Q: What does DD-PBE0 on HSE06 geometries give for a C–W defect pair (C_O–W_Hf) in monoclinic HfO₂ (charge -2, spin 1, on the O site with 4 Hf at a mean 2.20 Å, about C1 symmetry, nucleus: Hf with 7 O at 2.03 to 2.27 Å, 3.92 Å from the atom with the most spin)?
A: The net spin within the atom's Voronoi cell is 0.009 electrons.